* TeSe7O18 (space group R3): LDA (remark: doubtful: it includes the strain energy of another functional's geometry) formation energy -0.90 eV/atom
* Cs3RbS2 (space group P-4m2): r²SCAN lattice constant a 5.708 Å, lattice constant c 8.071 Å, density 3.462 g/cm³, mean distance to the nearest neighbour 3.486 Å, shortest distance from Cs to its first shell of neighbours 3.467 Å, longest distance from Cs to its first shell of neighbours 3.524 Å
* wurtzite indium mononitride, +3% shear strain between [1-100] and [0001]: HSE12s calculated band gap 0.76 eV; vs experimental value: unstrained InN (P63mc): band gap 0.7 eV (300 K, direct)
* Mg2SnSiO6 (space group C2/m): r²SCAN volume 9.5 Å³/atom
* InGa3AsSb3 (space group Cm), at 1.5 GPa: r²SCAN+SOC density of states within about 0.2 eV of the Fermi level 0.365 states/eV per atom
* NiAu2Si (space group I-4m2): GGA-PBEsol lowest optical phonon at the zone centre (negative if imaginary) -114.8 cm⁻¹
* Cs2CuCl (space group Cmcm), on the lattice of Cs2AgCl: HSE12s calculated band gap 0.00 eV
* Mo2Si3C5 (space group R3m), -1.5% uniaxial strain along [0001]: HSE volume 11.1 Å³/atom